Calculated properties

When PbV2(P2O7)2 [P-1] is calculated with r2SCAN+U, the mean Bader charge (Pb) is 1.57 e, the mean Bader charge (V) is 2.08 e, the mean Bader charge (P) is 3.89 e and the mean Bader charge (O) is -1.52 e.